Simulation summary

Task: estimate the r2SCAN result for Co2ZnGe (Fm-3m).
Answer: largest site-resolved magnetic moment 0.76 μ_B, μ_0M 0.00 T, modulus of the electron spin polarization P(E_F) 0.00 % and magnetic energy difference ΔE = E_other − E_FM (lowest-energy other order) -34 meV per magnetic atom

Task: estimate the r2SCAN+U result for TaV3O6 (R3).
Answer: largest site-resolved magnetic moment 2.07 μ_B, μ_0M 0.22 T and magnetic energy difference ΔE = E_other − E_FM (lowest-energy other order) -107 meV per magnetic atom

Task: estimate the r2SCAN result for Mn3Co4Al (P4/mmm).
Answer: largest site-resolved magnetic moment 2.98 μ_B, μ_0M 1.54 T, modulus of the electron spin polarization P(E_F) 93 % and magnetic energy difference ΔE = E_other − E_FM (lowest-energy other order) 53 meV per magnetic atom

Q: What does r2SCAN give for Ba2Ti2O5 (P4/mmm)?
A: The largest site-resolved magnetic moment is 0.32 μ_B, the μ_0M is 0.00 T, the modulus of the electron spin polarization P(E_F) is 0.00 % and the magnetic energy difference ΔE = E_other − E_FM (lowest-energy other order) is -14 meV per magnetic atom.

Task: estimate the r2SCAN result for Ti7Al6 (I4/mmm).
Answer: largest site-resolved magnetic moment 0.69 μ_B, μ_0M 0.00 T, modulus of the electron spin polarization P(E_F) 0.00 % and magnetic energy difference ΔE = E_other − E_FM (lowest-energy other order) -34 meV per magnetic atom

Q: What does r2SCAN+U give for ZnMnGeO4 (Pnma)?
A: The largest site-resolved magnetic moment is 4.24 μ_B, the μ_0M is 0.00 T and the magnetic energy difference ΔE = E_other − E_FM (lowest-energy other order) is -15 meV per magnetic atom.

Task: estimate the r2SCAN+U result for Fe2O(SO4)2 (C2/m).
Answer: largest site-resolved magnetic moment 3.98 μ_B, μ_0M 0.00 T and magnetic energy difference ΔE = E_other − E_FM (lowest-energy other order) -151 meV per magnetic atom

Q: What does r2SCAN+U give for Li4CoF7 (F-43m)?
A: The largest site-resolved magnetic moment is 3.19 μ_B, the μ_0M is 0.00 T and the magnetic energy difference ΔE = E_other − E_FM (lowest-energy other order) is -2 meV per magnetic atom.